Crystal; Symmetry; Theory; IP [eV]
(001)-oriented ZrK2Ge2O7 surface; #15; r2SCAN+rVV10; 5.14